Formula & System & Theory & Remark & Total electron-impact ionization cross section at 70 eV [Å²] & Total electron-impact ionization cross section at 100 eV [Å²] & Total electron-impact ionization cross section at 200 eV [Å²] & Total electron-impact ionization cross section at 500 eV [Å²] & Total electron-impact ionization cross section at 1000 eV [Å²] \\
\hline
gaseous ScCp2H & name: bis(cyclopentadienyl)hydridoscandium & binary-encounter-Bethe (BEB) theory on Hartree-Fock orbitals with an ωB97M-V threshold & not checked against measurements & 25.6 & 24.7 & 19.5 & 11.4 & 6.89 \\
gaseous SnH2Cl & name: chlorodihydridotin & binary-encounter-Bethe (BEB) theory on G0W0 levels//ωB97X-D3(BJ) & not checked against measurements & 8.68 & 8.01 & 5.87 & 3.24 & 1.91 \\